CuAl<sub>2</sub>Si<sub>2</sub>O<sub>7</sub>F<sub>2</sub> (space group Pnma) was studied in DFT-r2SCAN, where its B/G equals 1.62, its longitudinal wave speed c<sub>L</sub> equals 8.35 km s⁻¹, its sound velocity v<sub>T</sub> (shear mode) equals 4.86 km s⁻¹, its average sound velocity equals 5.39 km s⁻¹, its Debye temperature (Θ<sub>D</sub>) equals 731 K and its minimum lattice thermal conductivity κ<sub>min</sub> equals 2.1 W/(m·K).